DFT results

Sn(AsO4)F (space group Pnma); r2SCAN meta-GGA; mean Sn Bader volume 9.6 Å³; mean As Bader volume 7.6 Å³; mean O Bader volume 16.4 Å³; mean F Bader volume 14.7 Å³
Li<sub>2</sub>Ba<sub>3</sub>UO<sub>6</sub> (space group C2/m); r2SCAN+U; calculated SOC-corrected band gap 0.00 eV
Ni<sub>2</sub>IrPt<sub>2</sub> (space group R-3m); r2SCAN meta-GGA; d ln M/d ln V 0.64; incompressibility K 257 GPa
Li<sub>6</sub>Hf<sub>2</sub>O<sub>7</sub> (space group C2/c); r2SCAN shifted to the HSE06 gap; threshold energy for direct absorption of 1 per micrometer 6.11 eV; calculated absorption edge offset above E<sub>g</sub> 0.17 eV; threshold energy for direct absorption of 10 per micrometer 6.78 eV; direct optical absorption coefficient α at λ = 589 nm 0.00 per μm; η<sub>max</sub> of an ideal 0.5 μm thick solar cell (direct transitions only) 0.0 %
Ta<sub>8</sub>Nb<sub>2</sub>Au (space group C2/m); r2SCAN meta-GGA; main component V<sub>zz</sub> of the EFG tensor at Nb -1.36 ×10²¹ V/m²; EFG asymmetry (Nb) 0.60; Nb NQCC (absolute value) 10.5 MHz; highest-frequency Nb NQR line 1.70 MHz
HfAu<sub>4</sub>Zn<sub>5</sub> (space group P4/mmm); r2SCAN meta-GGA; unscreened Drude plasma energy 6.53 eV; lowest principal unscreened plasma frequency 6.07 eV; lowest plasmon energy 12.30 eV; localized surface plasmon resonance quality factor −ε<sub>1</sub>/ε<sub>2</sub> at 633 nm 0.80; α<sub>s</sub> (opaque sample) 26 %; visible light transmittance of a 10 nm film 27 %
Ba<sub>3</sub>Pd<sub>7</sub>Al<sub>2</sub> (space group R-3m); r2SCAN meta-GGA; volume 21 Å³/atom
Ba2PtBiN (space group P4/mmm); r2SCAN+rVV10; mean imaginary part of the interband dielectric function from 800 to 2500 nm 4.1
CaAu2AlSi (space group I-4m2); r2SCAN meta-GGA; plasma energy 5.85 eV; rms Fermi velocity ⟨v_F²⟩^(1/2) 8.36 ×10⁵ m/s; bulk resistivity × electron mean free path 12.5 ×10⁻¹⁶ Ω m²; ω<sub>p</sub>,min 5.27 eV; ħω_p (max) 6.11 eV; resistivity scaling figure of merit ρλ for the best axis 11.3 ×10⁻¹⁶ Ω m²
Tl<sub>3</sub>CuZn<sub>2</sub>F<sub>9</sub> (space group C2/m); r2SCAN+U; unsigned on-site spin magnetic moment (Cu, w/ SOC) 0.80 Bohr magnetons
C<sub>16</sub>H<sub>13</sub>NO<sub>5</sub> (space group P-1); r2SCAN+rVV10; hole mass 26° off the a-axis 3.5 mₑ; hole effective mass m<sub>h</sub>* at 14° to the [11−1] axis 18 mₑ
C<sub>8</sub>H<sub>14</sub>Cl<sub>5</sub>InN<sub>6</sub>O<sub>3</sub> (space group P-1); r2SCAN+rVV10; volume 11 Å³/atom